Calculated properties

* yttrium niobium zinc carbide Y4Nb2Zn3C3 in #15: r²SCAN Drude plasma frequency 1.41 eV, rms electron group velocity at EF 1.74 ×10⁵ m/s, ρ0 × λ 47.0 ×10⁻¹⁶ Ω m², lowest Drude plasma frequency 1.37 eV, plasma frequency along the direction where it is highest 1.46 eV, product of resistivity and electron mean free path along the most favourable axis 43.1 ×10⁻¹⁶ Ω m²
* rubidium bismuth arsenide Rb3Bi2As in #15: r2SCAN+rVV10 average Bader volume of Rb 32.5 Å^3, average Bader volume of Bi 52.9 Å^3, average Bader volume of As 44.7 Å^3